According to DFT (r2SCAN), rhombohedral AuAlS₂ in R3̄m (evaluated at temperature T = 600 K) has a phonon frequency at 50% of cumulative κ_lat (grain size 100 nm) of 104 1/cm and a phonon frequency at 90% of cumulative κ_lat (grain size 100 nm) of 244 1/cm.